Computed values

[DFT (PBEsol)] perovskite BaTiO3 with 2 La for Ba and 2 Ga for Ti in 8 formula units, one quasi-random cell, stress-free, space group Cm, pseudocubic axes a ≤ b ≤ c (remark: not checked against measurements; the cell is polar, so this may be a frozen ferroelectric's response; includes local shifts around the defects): ionic polarization calculated from formal charges = 13.0 μC cm⁻²
[DFT (PBEsol)] perovskite BaZrO3 with 1 Ba for Zr and 1 O vacancy in 8 formula units, lowest arrangement found, stress-free, space group P1, pseudocubic axes a ≤ b ≤ c (remark: not checked against measurements; the cell is polar, so this may be a frozen ferroelectric's response; includes local shifts around the defects): ionic polarization calculated from formal charges = 20.2 μC cm⁻²
[DFT (LDA)] Mg-doped rutile TiO₂ with 1 Mg replacing Ti and 1 O vacancy per 8 formula units, lowest arrangement found, (101) film clamped to the lattice of RuO2, space group P1, the ideal rutile cell's axes (remark: not checked against measurements; for one orientation of the dopants; the film keeps a shear from its dopants' order; undoped rutile TiO2 comes out much too soft; includes local shifts around the defects): ionic polarization calculated from formal charges = 15.0 μC cm⁻²
[DFT (PBEsol)] 8-formula-unit perovskite BaZrO₃ cell containing 2 N in place of O and 1 vacant O site, lowest arrangement found, stress-free, space group Pm, pseudocubic axes a ≤ b ≤ c (remark: not checked against measurements; functionals disagree on whether it's polar; the cell is polar, so this may be a frozen ferroelectric's response; its symmetry isn't settled; includes local shifts around the defects): ionic polarization calculated from formal charges = 2.2 μC cm⁻²
[r2SCAN+rVV10] PbTiO₃ (perovskite, 8 f.u. cell, 2 Zr in place of Ti), one quasi-random cell, stress-free, space group P4mm, pseudocubic axes a ≤ b ≤ c (remark: not checked against measurements; functionals give different forms of the perovskite cell; the cell is polar, so this may be a frozen ferroelectric's response; includes local shifts around the defects): ionic polarization calculated from formal charges = 61.1 μC cm⁻²
[DFT (LDA)] rutile-structured TiO₂ with P-for-Ti substitutions and Ti vacancies (4 and 1, respectively, per 16 f.u.), lowest arrangement found, stress-free, space group P1, the ideal rutile cell's axes a ≤ b (remark: not checked against measurements; the rutile cell can't hold a distortion that may lower it; the cell is polar, so this may be a frozen ferroelectric's response; undoped rutile TiO2 comes out much too soft; includes local shifts around the defects): ionic polarization calculated from formal charges = 26.7 μC cm⁻²
[DFT (PBEsol)] perovskite phase of PbTiO₃, (110) film at -2% biaxial strain, space group Pm, pseudocubic axes a ≤ b (remark: not checked against measurements; the cell is polar, so this may be a frozen ferroelectric's response): ionic polarization calculated from formal charges = 49.0 μC cm⁻²
[DFT (PBEsol)] a (110) superlattice of perovskite BaTiO3 and BaZrO3, 2 and 2 cation planes in turn, stress-free, space group Pma2, pseudocubic axes a ≤ b (remark: not checked against measurements; the cell is polar, so this may be a frozen ferroelectric's response): ionic polarization calculated from formal charges = 15.7 μC cm⁻²
[DFT (LDA)] perovskite BaTiO₃ with 1 Ti replaced by Nb and 1 O by N in a supercell of 8 formula units, lowest arrangement found, stress-free, space group Cm, pseudocubic axes a ≤ b ≤ c (remark: not checked against measurements; the cell is polar, so this may be a frozen ferroelectric's response; includes local shifts around the defects): ionic polarization calculated from formal charges = 20.3 μC cm⁻²
[DFT (PBEsol)] anatase TiO₂:S (1 S_O per 16 f.u.), stress-free, space group P1, the ideal anatase cell's axes a ≤ b (remark: not checked against measurements; functionals give different space groups; the cell is polar, so this may be a frozen ferroelectric's response; includes local shifts around the defects): ionic polarization calculated from formal charges = 8.1 μC cm⁻²
[DFT (PBEsol)] rutile TiO2 with 2 Ga for Ti and 1 O vacancy in 8 formula units, lowest arrangement found, (101) film clamped to the lattice of MoO2, space group P1, the ideal rutile cell's axes (remark: not checked against measurements; for one orientation of the dopants; the film keeps a shear from its dopants' order; undoped rutile TiO2 comes out much too soft; includes local shifts around the defects): ionic polarization calculated from formal charges = 14.0 μC cm⁻²
[DFT (LDA)] 8-formula-unit perovskite SrZrO₃ cell containing 2 Bi in place of Sr and 1 vacant Sr site, lowest arrangement found, stress-free, space group Pm, pseudocubic axes a ≤ b ≤ c (remark: not checked against measurements; the cell is polar, so this may be a frozen ferroelectric's response; includes local shifts around the defects): ionic polarization calculated from formal charges = 10.6 μC cm⁻²